compound & space group & system & theory & result \\
\hline
LiAl3Si6 & Pmma & - & DFT-PBEsol & bulk modulus B 82 GPa \\
KMo$_{2}$Te$_{3}$W & P2$_{1}$/m & - & DFT-r2SCAN & ρ(300 K) for 8 nm × 8 nm wire from r2SCAN 90.0 μΩ·cm \\
trigonal WTeSe (0001) & P$\bar{3}$m1, No. 164 & - & r2SCAN+rVV10 & ionisation energy 4.80 eV \\
ScFe2Ga & I4/mmm & - & DFT-r2SCAN & volumetric mass density 6.36 g/cm3; E$_{hull}$ (compound itself excluded from the hull) 245 meV/atom; E$_{coh}$ 4.15 eV atom⁻¹; electronic DOS g(E$_F$) 0.55 per eV per atom \\
MgNi4H4 & I4/m & - & DFT-PBEsol & computed E$_{gap}$ 0.00 eV \\
trigonal K$_2$H (01$\bar{1}$3) & P$\bar{3}$m1, No. 164 & - & DFT-r2SCAN & surface energy per unit area 0.19 J/m² \\
rhombohedral Cs$_7$KPb$_7$SnO$_{12}$ & R3, No. 146 & temperature: 300 & Boltzmann equation in PET-MAD, on a structure that the potential relaxed and DFT didn't & off-diagonal share of the lattice thermal conductivity at 300 K in an MLIP-based BTE calculation 29.34 %; four-phonon scattering rate normalized to the total rate for heat-carrying phonons at 300 K (BTE with MLP force constants) 9.7 %; phonon mean free path at 50% cumulative lattice thermal conductivity at 300 K (BTE, machine-learning potential) 22.5 nm; MLIP lattice thermal conductivity in the a direction at 300 K from the phonon BTE 0.73 W m⁻¹ K⁻¹; bb component of the lattice thermal conductivity tensor at 300 K (BTE with MLIP force constants) 0.73 W m⁻¹ K⁻¹; lattice thermal conductivity along [001] at 300 K obtained by solving the BTE with MLIP force constants 0.69 W m⁻¹ K⁻¹ \\
trigonal YIn$_5$O$_2$ & P$\bar{3}$m1, No. 164 & - & DFT-r2SCAN & computed E$_{gap}$ 0.00 eV \\
trigonal Mn$_2$Ga$_2$S$_5$ & P$\bar{3}$m1, No. 164 & - & Boltzmann equation in r2SCAN+rVV10 & relative coherence contribution to the lattice thermal conductivity at 300 K (BTE, r2SCAN) 3.21 %; mean fractional phonon linewidth ⟨Γ/ω⟩ at T = 300 K from vdW-corrected r²SCAN 3.4 % \\
rhombohedral Ba$_2$Be$_2$ZrO$_6$ & R$\bar{3}$m, No. 166 & - & DFT-r2SCAN & magnetization M 0.00 μ_B/atom \\
TbScSe2 & R-3m & - & anisotropic Eliashberg theory in r2SCAN & T$_c$ (anisotropic Eliashberg, r2SCAN) 6.2 K \\
orthorhombic Ca$_2$GeSi & Amm2, No. 38 & - & DFT-r2SCAN & E$_{form}$ -0.68 eV atom⁻¹ \\